Simulation summary

Compound & Space group & System & Theory & Result \\
\hline
orthorhombic CdInSbTe & No. 29 & temperature: 600, bands: hse06, carriers: holes, doping: 19 & derived from AMSET without the carriers' screening of phonons (r²SCAN's bands fitted to HSE06's, with spin-orbit coupling), and from the phonons' Boltzmann equation (r²SCAN+rVV10) & peak figure of merit with holes at 600 K for the lattice scaled from 300 K 0.418 \\
rhombohedral lithium osmium fluoride LiOsF6 & No. 148 & - & r²SCAN with the gap of HSE06, with independent particles & film's extinction coefficient k at 193 nm 0.46; film's refractive index n at 193 nm 2.63 \\
tetragonal Fe-In compound FeIn3 & No. 136 & - & r2SCAN meta-GGA & shear modulus 28 GPa; Young's modulus 74 GPa \\
monoclinic silver magnesium gallium selenide AgMgGaSe3 & No. 8 & - & r2SCAN meta-GGA & electronic permittivity 6.31 \\